{"compound": "tetragonal Pt4Ni3Sn(100) slab", "space_group": "I4/mmm", "system": "3.9 Å thick film", "method": "PBEsol", "density of states within about 0.2 eV of the Fermi level [states/eV per atom]": 1.386, "spin polarisation near the Fermi level [%]": -59.41, "largest spin moment on one atom [μB]": 0.765}
{"compound": "orthorhombic NiHfAs2(001) slab", "space_group": "Pnma", "system": "13.0 Å thick film", "method": "PBEsol+DMFT", "largest lasting moment of a d shell in the paramagnet [μB]": 0.106, "largest instantaneous moment of a d shell [μB]": 1.011, "mass enhancement of the quasiparticles": 1.125}
{"compound": "tetragonal RhSn2(101) slab", "space_group": "I4/mcm", "system": "6.4 Å thick film", "method": "rev-vdW-DF2", "work function [eV]": 4.49}
{"compound": "rhombohedral CaLaAsSe", "space_group": "R3m", "method": "HSE06", "lattice constant a [Å]": 4.329, "lattice constant c [Å]": 20.94, "density [g/cm³]": 4.880, "mean distance to the nearest neighbour [Å]": 3.013, "shortest distance between two atoms [Å]": 2.982}
{"compound": "SrMo15", "space_group": "Cmmm", "system": "middle pair", "method": "HSE06", "density of states within about 0.4 eV of the Fermi level [states/eV per atom]": 0.529}
{"compound": "monoclinic Mo2Co3Rh3", "space_group": "Pm", "method": "MACE-MPA-0 (machine-learned potential)", "bulk modulus [GPa]": 262}
{"compound": "triclinic SiO2", "space_group": "P1", "system": "magnesium substituting for silicon (MgSi) (site 2 of 4), substitution level 1/8", "method": "r2SCAN", "lattice constant a [Å]": 4.716, "lattice constant b [Å]": 6.983, "lattice constant c [Å]": 7.419, "mean distance from the doped site to its 4 nearest neighbours [Å]": 1.924, "change in volume per atom [%]": 1.004}
{"compound": "orthorhombic Ti5C4O(001) slab", "space_group": "Immm", "system": "22.8 Å thick film", "method": "LDA", "work function [eV]": 3.80}
{"compound": "tetragonal Zr5RhZn4(110) slab", "space_group": "P4/mmm", "system": "9.4 Å thick film", "method": "HISS", "computed band gap [eV]": 0.00}
{"compound": "NbRhPtPd", "space_group": "I-4m2", "method": "r2SCAN", "lattice constant a [Å]": 3.946, "lattice constant c [Å]": 7.787}
{"compound": "hexagonal Ti2PBi(11-20) slab", "space_group": "P6_3/mmc", "system": "5.4 Å thick film", "method": "HSE06", "density of states within about 0.2 eV of the Fermi level [states/eV per atom]": 0.185}
{"compound": "tetragonal In2GaAsSb2(100) slab", "space_group": "I-4m2", "system": "11.0 Å thick film", "method": "mBEEF", "computed smallest direct gap [eV]": 0.600}